Simulation summary

gas-phase reaction Ru(acac)3 → Ru(acac)2(CH3) + CH3C(O)CHCO, acac: acetylacetonate / transition-state theory on r2SCAN-D4//ωB97M-V with Lindemann falloff (remark: the same calculation in ωB97M-V missed its lab check on main-group rates; the saddle lies below the separated products; a bond opens before this saddle, over an unknown barrier) / log10 of the upper-bound first-order rate constant (s⁻¹) at 300 °C under 100 Pa of N$_{2}$: -5.6
bilayer of α-In2Se3-type In2S3 (fourfold side down) on α-In2Se3-type In2S3 (fourfold side up) sliding from AcBbA BcCaB to AcBbA CaAbC stacking, stacking listed bottom to top, anions in uppercase / r2SCAN+rVV10 (remark: not checked against measurements; a layer's own planes slip at some shifts, so it may keep its form only by symmetry; a change to the β form may be easier than sliding) / interlayer slip barrier: 20.21 meV per unit cell / sliding energy barrier per unit area: 1.560 meV Å⁻²
wurtzite GaN containing 8.33 at.% boron relative to total cations, (0001) layer biaxially strained by -3%, one Ga$_{44}$B$_{4}$N$_{48}$ quasirandom cell, no configurational averaging / GGA-PBEsol (remark: the same calculation in r2SCAN+rVV10 missed its lab check) / ε$_{∞}$ perpendicular to c: 5.59 / high-frequency relative permittivity ε$_{∞}$ along c: 6.08
polar orthorhombic (Pca21) ZrO2 with Si on 6.25% of the cation sites, (111) film at +1% biaxial strain, one quasi-random Zr30Si2O64 cell / GGA-PBEsol (remark: not checked against measurements) / average clamped static dielectric constant: 28.3 / out-of-plane static dielectric constant at fixed strain: 29.2 / tr(ε$_{∞}$)/3: 5.36 / static dielectric constant along the long a axis at fixed strain: 21.4 / clamped static relative permittivity along b: 31.5 / static dielectric constant parallel to the polarization axis c at constant strain: 32.1
TiN (B1) Σ3(77$\bar{5}$)/($\bar{1}$ $\bar{1}$ 11)[1$\bar{1}$0] ATGB / GGA-PBEsol (remark: not checked against measurements) / grain-boundary energy, γ$_{GB}$: 2.634 J m⁻²
gas-phase DEA reaction SO$_{2}$F$_{2}$ + e⁻ → SO$_{2}$F⁻ + F / B2GP-PLYP-D3(BJ)//ωB97X-D3(BJ) (remark: not checked against measurements) / 0 K thermochemical threshold energy: 0.55 eV
unsupported (101) nanosheet comprising 8 cationic layers of orthorhombic Pca21-HfO$_{2}$, polarization along c, HF adsorbed on both sides, 3 per side per 36 Å² surface cell / r2SCAN+rVV10 (remark: not checked against measurements; it may have no barrier to the lower form; only metastable) / mean cation Bader charge Q$_{B}$ in cation layer 7 from the positively polarised surface: 2.68 e / mean cation Bader charge Q$_{B}$ in cation layer 8 from the positively polarised surface: 2.72 e
t-ZrO$_{2}$:Pb (P42/nmc) with 9.38% Pb on the cation sublattice and 4.69% charge-compensating V_O on the O sublattice, zero pressure, one Zr$_{29}$Pb$_{3}$O$_{61}$ SQS / r2SCAN+rVV10 (remark: the tetragonal cell is distorted, and is tetragonal only on average) / crystal volume per cation-sublattice site: 34.25 Å^3
a-InGaZnO$_{4}$, Ga atom (bonded to 5 O; 3.51 Å from the defect) at an O vacancy holding two H (charge 0; as two H on metals; the missing O was bonded to 3 In and 1 Zn; nearest metals In at 2.1 Å, In at 2.3 Å, Zn at 2.3 Å, In at 2.4 Å and Zn at 2.9 Å) / r²SCAN (remark: such values missed their lab check; a learned potential made the glass; includes a lasting rearrangement of the glass) / ⁷¹Ga quadrupole coupling constant (C_Q): -19.2 MHz / EFG tensor asymmetry: 0.27
amorphous Si$_{40}$C$_{44}$H$_{60}$ (SiC:H, [H] = 42 at.%), reaction Si-C + NH3 → Si-NH2 + H-C of one molecule with one Si-C bond, at one 1.88 Å bond picked as typical, with the attacked Si bonded to 4 C, and the leaving C to 2 H and 2 Si at angles of 107°, 108° and 111° to the bond, at the transition state / r2SCAN+rVV10 (remark: the glass is a bond-switching model) / ν$_{imag}$ (rest of the glass frozen): 190 cm^-1 / d(Si–C) between the attacked and leaving atoms: 3.02 angstrom / distance between the attacked Si and the N of the molecule: 1.90 angstrom / separation between the incoming molecule's N and the transferred H: 1.02 angstrom / distance between the leaving C and the transferred H: 2.06 angstrom
surface reaction C$_{2}$H$_{5}$(ads) + O(ads) → C$_{2}$H$_{4}$(ads) + OH(ads) on Ru(0001) / RPBE//rev-vdW-DF2 (remark: not checked against measurements) / ΔE$_{r}$ (each adsorbed species calculated separately): 0.45 eV
interstitial B at the coincidence interface of C54 TiSi2(001) with Si-terminated 3C-SiC(111), most stable site, one solute atom per 0.59 nm², matched at 3:7 surface cells, rotated by 10.7°, SiC strained by 1.6% and 1%, with a the shortest axis and c the longest / r²SCAN (remark: an idealized interface, with no sites tried inside the SiC) / nearest Si neighbor distance of the B solute: 1.93 angstrom / nearest Ti neighbor distance of the B solute: 2.44 angstrom / net Bader charge of the B solute: -2.47 e / Voronoi volume V$_{V}$ of solute B: 10.0 Å^3